Simulation summary

We ran MACE-MPA-0 (machine-learned potential) on BaSrO2 (No. 166) ((0001) in-plane biaxial strain of -1.5%) and found that its strain-induced change in total energy is 4.038 meV/atom and its average in-plane normal stress (+ tensile, − compressive) is -2.248 GPa.
We ran r²SCAN on a 2D sheet of WMoS4 (ε_biax = +4% in plane) and found that its strain-induced change in total energy is 48.43 meV/atom and its average in-plane stress (tensile positive) is 6.296 N/m.
We ran GFN1-xTB (tight binding) on rutile titania ((001) in-plane biaxial strain of +0.75%) and found that its strain-induced change in total energy is 0.733 meV/atom and its average in-plane normal stress (+ tensile, − compressive) is 1.685 GPa.
We ran SevenNet-0 (machine-learned potential) on a sheet of PtSSe (+0.8% biaxial strain in its plane) and found that its strain-induced change in total energy is 0.715 meV/atom and its average in-plane stress (tensile positive) is 0.374 N/m.
We ran GGA-PBEsol on Pb6SnS7 (No. 148) (uniaxial strain ε = -3% along [11-20]) and found that its strain-induced change in total energy is 3.601 meV/atom and its stress along the uniaxial loading direction (positive for tension) is -1.645 GPa.
We ran PET-OMat-S (machine-learned potential) on a 2D sheet of germanium monoselenide (ε_biax = +2% in plane) (remark: doubtful: it relaxed to a cell whose proportions differ from the given one's by over 8%) and found that its strain-induced change in total energy is 4.865 meV/atom and its average in-plane stress (tensile positive) is 0.855 N/m.
When Ca2RuO4 (Cmce) (-0.75% uniaxial strain along [010]) is calculated with SevenNet-0 (machine-learned potential), the strain-induced change in total energy is 0.170 meV/atom and the stress along the uniaxial loading direction (positive for tension) is -0.570 GPa.
When CuInGeSe4 (I-4) (-1% biaxial strain in the (001) plane) is calculated with GGA-PBEsol, the strain-induced change in total energy is 0.671 meV/atom.
When alpha-gallia ((0001) in-plane biaxial strain of -2%) is calculated with GGA-PBEsol, the strain-induced change in total energy is 11.96 meV/atom and the average in-plane normal stress (+ tensile, − compressive) is -9.710 GPa.
We ran PBE+D3 on SrSbP (No. 129) ((001) in-plane biaxial strain of +2.4%) and found that its strain-induced change in total energy is 11.83 meV/atom and its average in-plane normal stress (+ tensile, − compressive) is 2.504 GPa.
We ran GGA-PBE on SnSiGe2 (No. 156) (uniaxial strain ε = -2.4% along [11-20]) and found that its strain-induced change in total energy is 4.512 meV/atom and its stress along the uniaxial loading direction (positive for tension) is -2.267 GPa.
When Ba2TiSnO6 (No. 123) ((110) in-plane biaxial strain of -2%) is calculated with GGA-PBE, the strain-induced change in total energy is 11.74 meV/atom and the average in-plane normal stress (+ tensile, − compressive) is -7.015 GPa.
When SnSi4C5 (No. 44) ((001) in-plane biaxial strain of -1.5%) is calculated with GGA-PBE, the strain-induced change in total energy is 6.327 meV/atom and the average in-plane normal stress (+ tensile, − compressive) is -5.930 GPa.
We ran RPBE on CsCl-type rubidium iodide (No. 221) ((001) in-plane biaxial strain of -1%) and found that its strain-induced change in total energy is 0.741 meV/atom and its average in-plane normal stress (+ tensile, − compressive) is -0.233 GPa.
We ran SevenNet-l3i5 (machine-learned potential) on PtPdNi2Ge4 (No. 6) ((001) in-plane biaxial strain of -1%) and found that its strain-induced change in total energy is 1.228 meV/atom and its average in-plane normal stress (+ tensile, − compressive) is -1.310 GPa.
When Na3LiS4 (P-3m1) (-1.2% biaxial strain in the (0001) plane) is calculated with SevenNet-l3i5+D3(BJ) (machine-learned potential), the strain-induced change in total energy is 1.356 meV/atom and the average in-plane normal stress (+ tensile, − compressive) is -0.963 GPa.
We ran GGA-PBE on InGa2AlO6 (R3) (-2% uniaxial strain along [0001]) and found that its strain-induced change in total energy is 3.748 meV/atom and its stress along the uniaxial loading direction (positive for tension) is -5.154 GPa.
When trigonal elemental selenium (+1.6% biaxial strain parallel to (0001), zero out-of-plane strain) is calculated with optB88-vdW, the strain-induced change in total energy is 1.288 meV/atom and the average in-plane normal stress (+ tensile, − compressive) is 0.560 GPa.
We ran GGA-PBEsol on LaLuO3 (P21/m) (+1.2% biaxial strain in the (100) plane) and found that its strain-induced change in total energy is 2.838 meV/atom and its average in-plane normal stress (+ tensile, − compressive) is 2.814 GPa.
When Sn3Ge3Si4 (No. 44) (uniaxial strain ε = -0.75% along [010]) is calculated with GGA-PBE, the strain-induced change in total energy is 0.366 meV/atom and the stress along the uniaxial loading direction (positive for tension) is -0.649 GPa.
We ran MACE-MPA-0+D3(BJ) (machine-learned potential) on pyrochlore yttrium hafnate ((001) in-plane biaxial strain of -2%) and found that its strain-induced change in total energy is 12.78 meV/atom and its average in-plane normal stress (+ tensile, − compressive) is -8.079 GPa.
We ran Stillinger-Weber (force field) on Zn3SeTe2 (No. 119) (uniaxial strain ε = +1.2% along [001]) and found that its strain-induced change in total energy is 0.660 meV/atom and its stress along the uniaxial loading direction (positive for tension) is 0.669 GPa.
We ran SevenNet-0 (machine-learned potential) on HfZrSnSiO8 (No. 47) (under +4.5% shear between [010] and [100]) and found that its strain-induced change in total energy is 9.120 meV/atom and its shear stress is 5.560 GPa.
When W2Mo5 (No. 12) (uniaxial strain ε = -1% along [001]) is calculated with EAM (force field), the strain-induced change in total energy is 1.763 meV/atom and the stress along the uniaxial loading direction (positive for tension) is -3.582 GPa.
When Cs3RbPt2Cl12 (No. 115) (under +6.75% shear between [001] and [100]) is calculated with PET-MAD-S 1.6 (machine-learned potential), the strain-induced change in total energy is 3.752 meV/atom and the shear stress is 0.577 GPa.
When In3P2Sb (No. 44) (under +6.75% shear between [010] and [100]) is calculated with GGA-PBEsol, the strain-induced change in total energy is 7.133 meV/atom and the shear stress is 1.202 GPa.
When SrIrCd4 (No. 51) ((001) in-plane biaxial strain of -1.5%) is calculated with PET-MAD-S 1.6 (machine-learned potential), the strain-induced change in total energy is 2.652 meV/atom and the average in-plane normal stress (+ tensile, − compressive) is -1.208 GPa.
We ran PET-OMAD-S (machine-learned potential) on LiPd (No. 187) ((10-10) in-plane biaxial strain of +1.5%) and found that its strain-induced change in total energy is 2.915 meV/atom and its average in-plane normal stress (+ tensile, − compressive) is 2.305 GPa.
When Pb6S3SeTe2 (No. 10) ((001) in-plane biaxial strain of +1.5%) is calculated with GGA-PBE, the strain-induced change in total energy is 2.823 meV/atom and the average in-plane normal stress (+ tensile, − compressive) is 0.969 GPa.
We ran GGA-PBEsol on ScBiO3 (No. 9) ((100) in-plane biaxial strain of -3.6%) and found that its strain-induced change in total energy is 23.45 meV/atom and its average in-plane normal stress (+ tensile, − compressive) is -7.807 GPa.
We ran MACE-MPA-0 (machine-learned potential) on IrCoAl2 (No. 225) (uniaxial ε_[111] = +2%, ε⊥ = 0) and found that its strain-induced change in total energy is 5.727 meV/atom and its stress along the uniaxial loading direction (positive for tension) is 6.896 GPa.
We ran GGA-PBEsol on SrNb2O6 (P4/mmm) (+1.5% biaxial strain in the (001) plane) and found that its strain-induced change in total energy is 7.239 meV/atom and its average in-plane normal stress (+ tensile, − compressive) is 5.878 GPa.